Simulation summary

formula & space group & system & method & V/N [Å³/atom] \\
\hline
rhombohedral Co$_2$NiCu$_3$Sn$_6$ & #148 & at p = 8 GPa & N12 & 16.2 \\
orthorhombic Mg$_3$Hf$_2$ZrIr$_3$Al$_3$ & #44 & - & r²SCAN+D3(BJ)-ATM & 16.2 \\
Ge4S2SeTe & Cm & at 0.5 GPa & MACE-MPA-0 (machine-learned potential) & 23.2 \\
AgCuZnSiTe4 & I-4 & - & PBEsol & 27.5 \\
trigonal Ag$_2$SnSTe$_2$ & #156 & - & rev-vdW-DF2 & 25.1 \\
tetragonal VAu & #123 & - & optB86b-vdW & 15.2 \\
TiTa2Nb5 & I4/mmm & - & r2SCAN & 17.9 \\
tetragonal SrAuIn$_2$Ge & #107 & - & HSE03 & 24.9 \\